At the r2SCAN+rVV10 level, a Br atom (bonded to H, and to Si of the surface) of intact adsorbed HBr on bare (10-10)-oriented β-Si<sub>3</sub>N<sub>4</sub> surface (adsorbate coverage of 0.76 per nm²) (remark: at best metastable, as a reacted form is lower) shows a length of the Br–H bond of 1.44 Å, an adsorbate–surface Br–Si bond length of 2.63 Å and a height along the surface normal, measured from the adsorbate-free slab's topmost heavy atom of 2.7 Å.